compound, symmetry, system, functional, remark, result
(011)-twinned MnP-type NiSi with Si replaced by Ni at the twin boundary, -, 1.51 solutes per nm² of boundary, LAK + Landauer transport, the same calculation in r2SCAN missed its lab check on pure metals' clean boundaries; the solute hardly binds there; the solute's site lies off the boundary plane; may not be converged, segregation-induced change in GB specific resistance 0.25 fΩ m²; areal resistance 2.14 fΩ m²; average probability of electron reflection 54.5 %; area-normalized Landauer conductance 0.2549 ×10¹⁵ S/m²
one Ta atom on freestanding single-layer h-BN with an isolated N monovacancy, -, "as adsorbed, bottom-side approach", r2SCAN+rVV10, -, Bader charge on the Ta atom 0.56 e; atomic moment of tantalum by Hirshfeld analysis 0.00 Bohr magnetons; total spin moment of the cell 0 Bohr magnetons; shortest tantalum–boron distance 2.17 Å
isolated neutral Si–Ta diatomic system, -, "lowest-energy state found, ratio of the interatomic potential to the unscreened nuclear repulsion", scalar-relativistic r2SCAN, not checked against measurements, screening function at an interatomic distance of 0.6 Å 0.0323; screening function at an interatomic distance of 0.7 Å 0.0221; screening function at an interatomic distance of 0.8 Å 0.0157
hexagonal InN, -, Sn at the In position, r2SCAN meta-GGA, -, "nearest-neighbour Sn–N distance, charge state +1 2.09 Å; Sn displacement from the ideal lattice site, charge state +1 0.00 Å"
amorphous phase of InGaZnO4 (3 K/ps quench), -, "O atom (bonded to 2 Ga and 1 Zn at 1.85 to 1.94 Å), quenched structure 1, no defects", LAK on r2SCAN geometries, such values missed their lab check; a learned potential made the glass, ¹⁷O quadrupolar coupling constant C_Q 5.08 MHz
one Sb atom on a free-standing trigonal-prismatic (1H) WS2 monolayer missing two adjacent S atoms from its upper face, -, -, RPBE on r2SCAN+rVV10 geometries, the same calculation in r2SCAN+rVV10 missed its lab check, "E_sheet + E_free atom − E_sheet+atom at the most stable site 2.21 eV; energy of the transition state for crossing the sheet, with the free atom as zero 4.62 eV; most favourable site energy, adatom on the perfect sheet taken as zero -2.30 eV; energy relative to an adatom on the pristine sheet at the transition state for passing through 4.53 eV"
Li2Sb, P-62c, r2SCAN-optimized geometry, HSE06 hybrid DFT, "this method found a gap on its coarse mesh, which may be false", Sharvin conductance per unit area through the (0001) plane 0.240 ×10¹⁵ S/m²; Sharvin conductance per unit area through the (10-10) plane 0.0348 ×10¹⁵ S/m²; Sharvin conductance per unit area through the (11-20) plane 0.0358 ×10¹⁵ S/m²; Sharvin conductance per unit area through the (10-11) plane 0.178 ×10¹⁵ S/m²
formation of the GeCl2⁻ product ion from gas-phase GeCl2(C2H4)⁻ by C2H4 loss, -, -, ωB97M-V//ωB97X-D3(BJ), not checked against measurements, D(0 K) 0.16 eV
CN adlayer on the Si-terminated (10-11) surface of hexagonal MoSi2, -, surface cell area 1.07 nm², rev-vdW-DF2, "the surface itself rearranges; at best metastable in rev-vdW-DF2; may be far too high, as forms that rebuild the surface were set aside", eΦ at an adsorbate coverage of 13.1 per nm² 8.09 eV; mean atoms-in-molecules (Bader) net charge per adsorbate at 13.1 per square nanometre -1.25 e; eΦ at an adsorbate coverage of 15.0 per nm² 8.87 eV; mean atoms-in-molecules (Bader) net charge per adsorbate at 15.0 per square nanometre -1.09 e
"(Ca, Sn)-codoped w-GaN with Ca on 16.7% and Sn on 16.7% of cation sites", -, "unstressed single-domain crystal, disorder represented by a single Ga32Ca8Sn8N48 quasirandom cell", r2SCAN+rVV10, this method missed its lab check, "piezoelectric tensor component d33 7.0 pm/V; piezoelectric tensor component d31 -3.2 pm/V; piezoelectric tensor component d15 -5.3 pm/V; thin-film piezoelectric coefficient d33,f along c, substrate-clamped 4.44 pm/V"
O vacancy near the amorphous Al2O3/amorphous InGa3Zn2O8 interface, -, "4.9 Å into the amorphous InGa3Zn2O8 from interface 1, total charge 0, reaction: the O vacancy + H2 → 2 H on its cations", r2SCAN meta-GGA, one path at one site in one model; only H's modes are counted; not checked against measurements, "ZPE correction to E_a,fwd with ordinary hydrogen (protium) -0.107 eV; ΔE_ZPE‡ (forward, D) -0.076 eV; zero-point energy correction to the reverse barrier for hydrogen -0.082 eV; zero-point vibrational energy correction to the reverse activation barrier, deuterium isotope -0.058 eV; ZPE correction to the reaction energy (H) -0.025 eV; zero-point energy contribution to ΔE of reaction, with deuterium -0.018 eV"
isolated neutral Al–Cs diatomic system, -, "stationary Cs atom bombarded by Al at the stated lab energy, classical treatment, repulsive wall only, lowest state found", scalar-relativistic r2SCAN, not checked against measurements, nuclear stopping cross section at 120 eV 155 eV Å²; nuclear stopping cross section at 361 eV 256 eV Å²; nuclear stopping cross section at 1203 eV 421 eV Å²; nuclear stopping cross section at 3609 eV 591 eV Å²